Simulation summary

With DFT (PBEsol), we obtain for Ti3VO8 [C2/m] (+1.5% biaxial strain in the (100) plane, other dimensions held) (remark: doubtful) a density of states within about 0.4 eV of the Fermi level of 0.288 states/eV per atom and a spin polarisation near the Fermi level of 86.22 %. With SevenNet-l3i5 (machine-learned potential), we obtain for GaAgNi8Zr2 [R3m, no. 160] a volume of 13.2 Å³ per atom. Calculations on Pt2YKSb2 [Pmm2, no. 25] with revPBE yield a density of states within about 0.2 eV of the Fermi level of 0.336 states/eV per atom. Calculations on MgSnO2 [P4mm] with PBE+D3(BJ) yield a volume of 17.1 Å³ per atom. Calculations on GaInSc2O6 [R3, no. 146] (+3% [1-100] uniaxial strain) with DFT (PBEsol) yield a mean electron effective mass of 0.42 electron masses. Calculations on InB3N2As2 [Imm2] with DFT (LDA) yield a mean electron effective mass of 0.42 electron masses. Calculations on TaSbV2O10 [P4, no. 75] (+1.6% isotropic strain within the (001) plane) with DFT (PBEsol) yield a strain normal to the (001) plane of -0.231 %. With DFT (PBEsol), we obtain for AlInO3 [R32, no. 155] (uniaxial [0001] strain of +2.25%, laterally clamped) a lowest optical phonon at the zone centre (negative if imaginary) of 148.1 cm⁻¹, a mean electronic relative permittivity of 4.169, a long-wavelength refractive index (mean over directions) of 2.042 and a birefringence (extraordinary less ordinary index) of -0.067. Calculations on Hf2TiNb3N6 [P3m1] (+1.5% uniaxial strain along [11-20]) with DFT (PBEsol) yield a density of states within about 0.4 eV of the Fermi level of 0.395 states/eV per atom. Calculations on HfZrNbS6 [P3m1] with DFT (LDA) yield a density of states within about 0.2 eV of the Fermi level of 0.303 states/eV per atom. With PET-OMat-S (machine-learned potential), we obtain for Pd7Se2 [P21/c, no. 14] ((010)-plane biaxial strain: -3.6%, cell clamped out of plane) an energy relative to the unstrained cell of 40.68 meV/atom and a mean in-plane stress, positive in tension of -12.57 GPa. With hybrid DFT (HSE06), we obtain for a sheet of TiSiTe (remark: doubtful: this k-mesh is coarse for a metal) a work function of 4.87 eV. With vdW-DF-cx, we obtain for SnWS4 [P-6m2, no. 187] a volume of 19.6 Å³ per atom. With DFT (PBEsol), we obtain for TlGaTe2 (thallium gallium telluride) [I4/mcm, no. 140] (uniaxial [001] strain of -4.5%, laterally clamped) a mean distance to the nearest neighbour of 2.786 Å, a shortest distance from Te to its first shell of neighbours of 2.637 Å and a longest distance from Te to its first shell of neighbours of 2.637 Å. Calculations on Na6AsPO8 [P23] (at 7.5 GPa) with mBJ (remark: doubtful) yield a hole mass (harmonic mean over directions) of 6.668 m_e. With PBE+D3(BJ), we obtain for BiSbS3 [Cm, no. 8] a density of 5.856 g/cm³, a mean distance to the nearest neighbour of 2.570 Å, a lattice constant a of 14.24 Å, a lattice constant b of 3.848 Å, a lattice constant c of 8.860 Å and a β of the conventional cell of 94.12 °. Calculations on Sn2GeSi3N8 [Pm] (-3% biaxial strain in the (010) plane, other dimensions held) with DFT (LDA) yield a calculated smallest direct gap of 2.380 eV. With DFT (r2SCAN), we obtain for a sheet of TlBr a calculated band gap of 3.41 eV. Calculations on AlPt2Ir2As [P4mm, no. 99] with DFT (PBEsol) yield a formation energy of -0.19 eV per atom. Calculations on InBi3S3Se3 [R3m, no. 160] (-2% isotropic strain within the (001) plane) with PBE+D3(BJ) yield a hole mass (harmonic mean over directions) of 0.550 m_e, an energy relative to the unstrained cell of 6.444 meV/atom and a mean in-plane stress, positive in tension of -1.989 GPa. Calculations on CrInO3 [R3c, no. 161] with r2SCAN+rVV10 yield a net magnetic moment of 0.60 μB per atom. With DFT (PBEsol), we obtain for Al4CuRh [P4/mmm, no. 123] a volume of 16.3 Å³ per atom. Calculations on Sc3YLa2O9 [P4/mmm, no. 123] with DFT (r2SCAN) yield a volume of 13.1 Å³ per atom. With DFT (PBEsol), we obtain for NiPdS2 [Pmm2, no. 25] a volume of 16.8 Å³ per atom. With PET-OMat-S+D3(BJ) (machine-learned potential), we obtain for AlB5N6 [P-62m, no. 189] (external pressure of 1 GPa) a volume of 9.2 Å³ per atom. With MACE-MPA-0 (machine-learned potential), we obtain for Cu6PtCo [P-6m2, no. 187] (-1.5% isotropic strain within the (0001) plane) a volume of 12.2 Å³ per atom. With DFT (PBEsol), we obtain for SnSiO4 [Cmmm, no. 65] a volume of 10.0 Å³ per atom. With SevenNet-0 (machine-learned potential), we obtain for Sn2NiCu5 [Pmm2, no. 25] (+1.6% [010] uniaxial strain) an energy relative to the unstrained cell of 0.807 meV/atom and a uniaxial stress, positive in tension of 1.113 GPa. Calculations on Zn3SSe2 [I-4m2, no. 119] with MACE-MPA-0 (machine-learned potential) yield a volume of 22.5 Å³ per atom. Calculations on Ge7C [P-43m] (+1.5% biaxial strain in the (001) plane) with AM05 yield a density of states within about 0.2 eV of the Fermi level of 0.090 states/eV per atom. With PET-OMat-S (machine-learned potential), we obtain for CoAuTe4 [P21/c] a bulk modulus of 64 GPa. Calculations on MoO3 [Pm-3m] (on the lattice of ReO3) with DFT (PBEsol) (remark: doubtful: two programs disagree under PBEsol) yield a bulk modulus of 243 GPa.